Computed values

LAK run on RuNiF₆, two-dimensional structure (remark: not the ground state) finished: largest atomic spin magnetic moment = 1.786 μB
MACE-MPA-0 (machine-learned potential) run on TaWS₃Te (P3m1, #156) (remark: doubtful: it includes the strain energy of another functional's geometry) finished: formation energy per atom = -0.73 eV atom⁻¹
r²SCAN run on Nb₂MoSi₆ (C222, #21), (001) plane strained biaxially by -1.5% finished: a-axis lattice constant = 4.645 Å, b lattice parameter = 8.130 Å, cell parameter along the c axis = 6.580 Å, density ρ = 6.018 g/cm3, average distance from each atom to its closest neighbor = 2.554 Å, d_min(Nb–first shell) = 2.591 Å
GGA-PBE run on Mg₁₄SiBi (Amm2, #38), (001) plane strained biaxially by -0.75% finished: a-axis lattice constant = 10.14 Å, b lattice parameter = 6.439 Å, cell parameter along the c axis = 11.04 Å, density ρ = 2.658 g/cm3, average distance from each atom to its closest neighbor = 3.091 Å, d_min(Mg–first shell) = 3.010 Å
r²SCAN run on Ga5InN6 (R3) finished: mean atomic volume = 12.1 Å³ per atom
GGA-PBE run on MoReS₄, two-dimensional structure, biaxial strain ε_∥ = -1.5% finished: average distance from each atom to its closest neighbor = 2.394 Å, thickness excluding van der Waals radii = 3.325 Å, d_min(Re–first shell) = 2.380 Å, distance from rhenium to the furthest atom in its first coordination sphere = 2.410 Å
GGA-PBEsol run on ordered HgSe₀.₈Te₀.₂ (I4̄m2, #119) finished: mean atomic volume = 30.1 Å³ per atom
PET-OMat-S (machine-learned potential) run on ordered HgS₀.₈₇₅Se₀.₁₂₅ (P3m1, #156) finished: bulk modulus B_0 = 47 GPa
GGA-PBE run on tetragonal CaTiO3 (I4/mcm), -3% uniaxial strain along [110], other dimensions held finished: hole effective mass (harmonic mean over directions) = 0.668 mₑ, strain energy E_s = 11.07 meV atom⁻¹, applied uniaxial stress (σ > 0 for tension) = -10.24 GPa
GGA-PBEsol run on La2SbO2 (I4/mmm), on the lattice of La2BiO2 (remark: doubtful) finished: average DOS within approximately ±0.2 eV of the Fermi level = 0.172 states/eV per atom
HSE run on Pb4SSe2Te (C2/m) finished: calculated E_g (direct) = 0.835 eV
rev-vdW-DF2 run on PbZnTiO₄ (I4mm, #107) finished: mean atomic volume = 13.4 Å³ per atom